DFT results

crystal & space group & case & method & atomic volume [Å^3/atom] \\
\hline
LaAg4Ga2 & I4/mmm & - & GGA-PBEsol & 19 \\
Ca$_2$BiI & R$\bar{3}$m & - & HSE & 36 \\
Hf4ZnP & I422 & - & r²SCAN+D3(BJ) & 18 \\
Zn$_4$SSe$_2$Te & Pmm2 & - & MS0 & 23 \\
SiSn & P6$_3$mc & ε$_{biax}$ = -1.5% in the (0001) plane & r²SCAN & 27 \\
In4NAs2Sb & I-42m & at 0.5 GPa & PET-OMAD-S+D3(BJ) (machine-learned potential) & 25 \\
Y2C3N6 & C2/m & -3% biaxial strain in the (001) plane & r²SCAN & 12 \\
Sr$_2$HgI$_4$ & R$\bar{3}$m & - & LDA & 40 \\